Calculated properties

DFT (PBEsol) gives ilmenite-type lithium metaarsenate (-0.8% biaxial strain in the (0001) plane) a calculated band gap of 3.84 eV.

DFT (PBE) predicts that tetragonal BaCaNb2O6 (P4/mmm, #123) has a density of 5.652 g/cm³, a mean distance to the nearest neighbour of 2.200 Å, a lattice constant a of 5.766 Å, a lattice constant c of 4.059 Å and a mean distance from the Nb site to its 6 nearest neighbours of 2.036 Å.